Simulation summary

We ran r²SCAN + T-matrix and Boltzmann transport on Pb_Al in wurtzite aluminum nitride [P6₃mc, hexagonal] (q = -1, without phonon-carrier scattering, orientational average) (remark: this method missed its lab check on dopants that give free carriers; the defect's scattering is probably a little low) and found that its lattice thermal conductivity at 300 K (1e17 defects/cm³) is 339 W/(m K), its lattice thermal conductivity at 300 K (1e18 defects/cm³) is 314 W/(m K), its lattice thermal conductivity at 300 K (1e19 defects/cm³) is 231 W/(m K), its lattice thermal conductivity at 300 K (1e20 defects/cm³) is 92.0 W/(m K) and its lattice thermal conductivity at 300 K (1e21 defects/cm³) is 20.9 W/(m K). When SnNaS₂ [R3̄m, rhombohedral] (r2SCAN-optimized geometry) is calculated with r²SCAN (remark: the lattice has imaginary phonons at 295 K in one or more functionals), the ballistic conductance per area (across the (0001) plane) is 0.255 ×10¹⁵ S/m², the ballistic conductance per area (across the (10-10) plane) is 0.416 ×10¹⁵ S/m², the ballistic conductance per area (across the (11-20) plane) is 0.419 ×10¹⁵ S/m² and the ballistic conductance per area (across the (10-11) plane) is 0.409 ×10¹⁵ S/m².